First-principles data

Formula, Space group, Method, Energy of formation [eV/atom], measured
Na2(NO3)(OH), No. 8, r²SCAN+rVV10, -1.2, -
BS2, P21/c, r2SCAN, -0.5, -
LuSe3, No. 63, PBE, -1.1, -
PdCuH, No. 123, PBEsol, -0.1, -
Li2SiO3, No. 40, r²SCAN+rVV10, -2.6, Li2SiO3 (Cmc21): formation enthalpy = -2.8469 eV/atom (298 K)
KNdGeS4, No. 4, r2SCAN, -1.5, -
Cs2ZnSiTe4, No. 44, r²SCAN+rVV10, -0.8, -
KSnVO4, No. 63, r²SCAN+rVV10, -2.2, -
PdHg4, Im-3m, r²SCAN+rVV10, -0.1, -
KNbO2F2, No. 36, r²SCAN+rVV10, -3.2, -
Rb4WRe2O12, No. 5, r2SCAN, -2.1, -
Au2AgIn, No. 59, r2SCAN, -0.2, -
LaH, No. 225, PBEsol, -0.5, -
KNaCeTeO6, No. 146, r²SCAN+rVV10, -2.2, -
K3Pd7B2, No. 166, r2SCAN, -0.2, -
YIr, Pnma, r2SCAN, -0.8, "YIr (phase not stated): formation enthalpy = -132 kJ/mol (298 K, high temperature calorimetry)"
Ti5N4S, No. 166, PBEsol, -1.8, -
Ti2BeAlB, Amm2, r2SCAN, -0.6, -
ReAl3, No. 71, r2SCAN, -0.2, -
Sillén X1 phase BaBiO2Br, -, r²SCAN+rVV10, -2.2, -
Ca3Cu2S2F4, R-3m, optB86b-vdW, -2.7, -
NaZnNb3O9, No. 9, r2SCAN, -2.6, -
CaAl3Ge, No. 107, r2SCAN, -0.3, -
NiPtZn2, No. 47, r2SCAN, -0.4, -